First-principles data

Within HSE06-D3(BJ)//r²SCAN+rVV10, the reaction AlCl* + F* + HCl(g) → AlCl2* + HF(g) at a top Al atom (originally bonded to 3 F and 3 O) on F-terminated α-Al2O3(0001) (10.2 F/nm²) (on a reconstructed surface, cell area 1.37 nm²) (remark: not checked against measurements; a state may be metastable; the starting site has a lower form; the surface has many rebuilt forms, and lower ones may exist) is found to have a reaction energy of the ligand's uptake of 0.27 eV.